compound  symmetry  case  method  remark  result
Ti2Mo6CN3  C2, monoclinic  substitutional phosphorus on the nitrogen site (next to 6 Mo), 1 in 9  HSE  doubtful: it includes the strain energy of another functional's geometry  substitution energy 2.6 eV
Sc5CN4  I4/m, tetragonal  (001)-oriented surface, 9.0 Å film  GGA-PBEsol  -  density of states within about 0.2 eV of the Fermi level 0.401 states/eV per atom
Pd5Ni7  -  (100)-oriented slab, about 12 Å thick ({10-12} on the underlying hexagonal axes)  GGA-PBEsol  -  net moment 0.6 μB per atom
Sc2TiZn6  P6/mmm, hexagonal  -  HSE  -  density of states within about 0.2 eV of the Fermi level 0.386 states/eV per atom; spin polarisation near the Fermi level 7.49 %; largest spin moment on one atom 1.080 μB
Sr2GeNAs  P21/m, monoclinic  (010)-oriented surface, 3.9 Å film  r²SCAN  -  ionization potential 3.7 eV
TiTlSn  P21/m, monoclinic  -  r²SCAN  -  density 8.423 g/cm³; mean distance to the nearest neighbour 2.914 Å; mean distance from Tl to its 12 nearest neighbours 3.559 Å
Sc3Zn4Al2  C2/m, monoclinic  (010)-oriented surface, 8.6 Å film  BEEF-vdW  -  calculated band gap 0.0 eV
CdMg5Te6  Cm, monoclinic  -  r²SCAN  -  energy of formation -1.0 eV per atom
CoNiAl5  Cm  -  r²SCAN  -  net moment 0.1 μB per atom
CuSn2  Fm-3m  (111) surface, 7.4 Å film  HSE  -  calculated band gap 0.0 eV
ZrFeSb  P63mc  (11-20) surface, 4.3 Å film  r²SCAN  doubtful  surface energy 1.2 J/m²
Ti4SiC2S  Amm2, orthorhombic  -  GGA-PBEsol  -  calculated band gap 0.0 eV
Zr2Pd2Au  Cmcm, orthorhombic  -  r2SCAN+D3(BJ)-ATM+SOC  doubtful: it includes the strain energy of another functional's geometry  energy of formation -0.7 eV per atom
SrNiSi2  P21/m, monoclinic  -  GGA-PBEsol  -  volume 18 Å³ per atom
MgZrNi2Bi2  Fdd2  Nb substituting for Zr, 1 in 4  GGA-PBEsol  -  substitution energy 1.7 eV
Ag3PSe4  Pmn21  -  M11  -  calculated widest gap near the Fermi level 5.906 eV; calculated gap between filled and empty levels 5.906 eV